DFT results

Calculations on a cadmium-on-indium substitution in Sc3InO2 (scandium indium oxide) (space group #59) (substitution level 1/4) with hybrid DFT (HSE06) yield a mean density of states in a window of roughly ±0.4 eV centred on EF of 0.209 states/eV per atom.
With GFN1-xTB (tight binding), we obtain for a lead-on-platinum substitution in 1T-PtSe2 (space group #164) (substitution level 1/9) (remark: doubtful: it relaxed to a cell whose proportions differ from the given one's by over 8%) a mean density of states in a window of roughly ±0.4 eV centred on EF of 0.366 states/eV per atom.